DFT results

| Formula | Space group | Case | Theory | Remark | Result |
|---|---|---|---|---|---|
| rhombohedral Ta₂CoAl₃ | R3̄m | neutral point defect Al_Ta, periodic cell with 24 atoms | DFT (r2SCAN) | - | density of states within about 0.4 eV of the Fermi energy 0.612 states/eV per atom |
| tetragonal Sr₂Pt₄Zn₃Al | P4̄m2 | neutral point defect V_Zn (4-fold site), periodic cell with 40 atoms | DFT (r2SCAN) | - | mean outward displacement of first-shell atoms from the defect site -0.072 Å; maximum atomic displacement in the host lattice 0.072 Å |
| Fe4IrAl5 | P4/mmm | (110) surface, 6.1 Å film | DFT-PBEsol | - | average distance from each atom to its closest neighbor 2.462 Å; film thickness measured between the outermost atomic centers 4.399 Å; shortest nearest-neighbor distance 2.415 Å |
| rhombohedral Pt₃Te₂ | R32 | (0001) surface, film 10.6 angstroms in thickness | DFT (LDA) | - | density of states within about 0.2 eV of the Fermi energy 0.551 states/eV per atom |
| triclinic Ge₂SbSe₃ | P1̄ | neutral point defect V_Ge (3-fold site), 36-atom host supercell, chemical potentials taken from the elemental phases | hybrid DFT (HSE06) | doubtful: it includes the strain energy of another functional's geometry | E_f 0.96 eV |
| tetragonal Zr₂AuAg | I4/mmm | point defect Pt_Au, substituted fraction x = 1/8 | SG4 | - | substitution energy E_sub -0.66 eV |
| TeAsCl | - | sheet | HISS | doubtful | ionisation energy 7.85 eV |
| tetragonal BaMnRhP₂ | I4̄m2 | neutral point defect V_Ba, periodic cell with 25 atoms | DFT (LDA) | doubtful | total spin moment per cell 0.002 μB; maximum site-projected spin moment 0.001 μB |
| phenacite-type trigermanium tetranitride | - | point defect Se_Ge, substituted fraction x = 1/18 | hybrid DFT (HSE06) | - | a-axis lattice constant 7.968 Å; unit-cell parameter c 3.119 Å; mean dopant–neighbour distance over the 4 closest atoms 1.965 Å; volume change per atom 0.650 % |
| monoclinic BeCu₃Se₂Te₂ | C2 | - | DFT-PBEsol | - | volume per atom 21.2 Å³ per atom |
| Ti3Nb2Al2 | R-3m | - | DFT (r2SCAN) | - | density of states within about 0.2 eV of the Fermi energy 1.112 states/eV per atom |
| tetragonal Zn₂GeO₄ (zinc orthogermanate) | I4₁/amd | point defect Sn_Ge, substituted fraction x = 1/4 | DFT (r2SCAN) | - | substitution energy E_sub 0.67 eV |
| monoclinic ScBi₃O₆ | P2₁/c | - | hybrid DFT (HSE06) | - | shortest nearest-neighbor distance 2.136 Å |
| rhombohedral KCrSeTe | R3m | neutral point defect V_Te, periodic cell with 28 atoms | DFT-PBEsol | - | total spin moment per cell 23 μB; maximum site-projected spin moment 3.342 μB |
| orthorhombic Ti₃Ta₂NbGeSi₂ | Amm2 | - | LDA+SOC | doubtful: it includes the strain energy of another functional's geometry | Ti₃Nb₃GeSi₂–Ti₃Ta₃GeSi₂ mixing energy (P6̄2m endmembers as reference) 0.170 meV/atom |
| monoclinic Hg₃Zn₂Te₅ | C2 | (100) surface, film 20.0 angstroms in thickness | r2SCAN+D3(BJ) | - | ionisation energy 5.45 eV |
| hexagonal CaYPd₄In₂ | P6̄m2 | point defect Sc_Ca, substituted fraction x = 1/4 | DFT (r2SCAN) | - | a-axis lattice constant 4.571 Å; unit-cell parameter c 8.895 Å; mean dopant–neighbour distance over the 8 closest atoms 2.960 Å; volume change per atom -1.609 % |
| orthorhombic NaNb₃O₈ (sodium triniobate) | Ibam | point defect W_Nb (8-fold site), substituted fraction x = 1/6 | DFT (r2SCAN) | doubtful | substitution energy E_sub 2.84 eV |
| tetragonal Y₂Pt₅Si₂ | P4/mmm | point defect Ti_Y (12-fold site), substituted fraction x = 1/8 | hybrid DFT (HSE06) | doubtful: it includes the strain energy of another functional's geometry | substitution energy E_sub 1.39 eV |
| monoclinic Hg₂Al₅In₃Sb₈Te₂ | Pm | - | hybrid DFT (HSE06) | doubtful: it includes the strain energy of another functional's geometry | HgIn₄Sb₄Te–HgAl₄Sb₄Te mixing energy (R3m endmembers as reference) 4.831 meV/atom |
| orthorhombic TaMo₂BC | Pmc2₁ | - | PET-MAD-S 1.6 (machine-learned potential) | doubtful: the cell and its end members may not have kept one structure | TaMo₂B₂–TaMo₂C₂ mixing energy (P4/mbm endmembers as reference) 53.08 meV/atom |
| Sc3GaO | Cmcm | - | DFT-PBEsol | - | incompressibility 108 GPa |
| InSbSe2 | R-3m | P substituting for Se, 1 in 14 | DFT (r2SCAN) | - | a-axis lattice constant 4.192 Å; unit-cell parameter c 21.05 Å; mean dopant–neighbour distance over the 6 closest atoms 2.877 Å; volume change per atom -2.252 % |
| Cs2K3CuBi2 | R3m | - | PBEsol+D3(BJ) | - | volume per atom 35.9 Å³ per atom |